Computed values

Compound & Method & Remark & Solute segregation energy from the preferred site in bulk copper (negative for binding) [eV] \\
\hline
grain boundary diffusion of Ta along the Σ5 (210)[001] symmetric tilt grain boundary in fcc Cu & RPBE & the same calculation in r2SCAN missed its lab check & -0.36 \\